When the (101) surface of RuO2 in I41/amd is calculated with r²SCAN, the work function Φ is 5.3 eV. Experimentally, RuO2 (tetragonal, P42/mnm) has a work function of 5.2 eV.
When CsNiI3 in P63/mmc, no. 194 is calculated with r²SCAN with the gap of HSE06, with independent particles, the extinction coefficient k of the film at 365 nm is 0.64 and the index of refraction of the film at 365 nm is 2.13.
When GeSiSe3 in P21/c is calculated with r²SCAN, the ε∞ is 7.68.
We ran Boltzmann equation in r²SCAN on GaAlAsP in R3m, no. 160 (temperature: 300) and found that its isotropic average of the lattice thermal conductivity tensor at 300 K (Boltzmann transport, r2SCAN meta-GGA) is 47.46 W/(m K), its smallest principal value of the lattice thermal conductivity tensor at 300 K calculated with the r²SCAN functional is 38.98 W/(m K), its maximum-to-minimum directional phonon thermal conductivity ratio at 300 K from the r²SCAN functional is 1.33, its average frequency-normalised phonon broadening at 300 K at the r2SCAN level is 0.4 % and its r2SCAN BTE coherent share of κ_lat at 300 K is 0.20 %.
We ran r²SCAN+D4 on TiSeCl in Pnma, no. 62 (remark: only rough, in a semimetal) and found that its plasma frequency anisotropy ωp,mid/ωp,max along the principal axes is 0.12.
We ran r²SCAN on stannite-type CuZn2GaS4 (remark: without LO-TO splitting) and found that its highest phonon wavenumber at q = 0 (without LO–TO splitting) is 354 cm-1.
We ran strained cells' stresses (r²SCAN+rVV10) on cubic sodium selenoantimonate and found that its input longitudinal modulus for the AMSET calculation is 33 GPa.
We ran r²SCAN+rVV10 on MgHg2Te3 in Imm2, no. 44 and found that its formation energy per atom is -0.4 eV atom⁻¹.
We ran r²SCAN on CrTi2Te4 in C2/m, no. 12 and found that its incompressibility is 52 GPa.
We ran r²SCAN on chalcopyrite silver gallium selenide and found that its ρ_calc is 5.60 g cm⁻³, its E_compound − E_competing phases is -40 meV/atom and its cohesive energy (E_coh) is 3.23 eV atom⁻¹. When it is measured, the density is 5.84 g/cm³ (chalcopyrite, X-ray) and the cohesive energy is 3.651 eV per atom (mass spectrometry).
When Mg2Ga4Si5O18 in Cccm, no. 66 is calculated with r²SCAN, the formation energy per atom is -2.7 eV atom⁻¹.
When FeO (iron(II) oxide) in Immm, no. 71 is calculated with PBEsol+DMFT at 600 K with no U on the anions, paramagnetic, at long wavelengths, the n(ω→0) from DMFT is 2.069. Experiment gives FeO (Fm-3m) a refractive index of 2.32 (at 589 nm, approximate value).